First-principles data

At the PBEsol level, Li1 O2 Rb1 Zn1 in I-4m2 shows a volume of 14 Å³ per atom.
At the CHGNet 0.3.0 (machine-learned potential) level, As2 Ge1 O8 Sr1 in C2/m shows a volume of 14 Å³ per atom.
According to PBEsol, Ba2 Bi1 Ga1 O6 in Fm-3m has a volume of 14 Å³ per atom.
According to PBEsol, Ag4 B1 Ni2 Ti2 in I4/mmm has a volume of 14 Å³ per atom.